{"compound": "bare Pt(111) versus amorphous SiO2 with 4.1 OH per nm²", "system": "initial uptake of dimethylbis(methylcyclopentadienyl)hafnium with no inhibitor, precursor at 10 Pa", "method": "transition-state theory on rev-vdW-DF2//r2SCAN+rVV10 (no better than guessing on published processes)", "remark": "this method missed its lab check on sticking probabilities; first steps on ideal surfaces, not a film's selectivity; one patch of a glass that a learned potential made; the slab has a lower form; this approach missed its lab check on selectivity; uptake on Pt(111) may be too high", "log10 of the uptake rate on Pt(111) over that on SiO2 (150 °C)": 1.4, "log10 of the uptake rate on Pt(111) over that on SiO2 (250 °C)": 2.3, "log10 of the uptake rate on Pt(111) over that on SiO2 (350 °C)": 2.9}